Computed values

We ran PBE+U on SrMnGe₂O₇ in Cmcm and found that its magnetic moment is 0.00 μB/atom.

When stannite-type Cu₂FeSnSe₄ (+1.5% biaxial strain in the (001) plane) is calculated with r2SCAN meta-GGA, the magnetic moment is 0.00 μB/atom.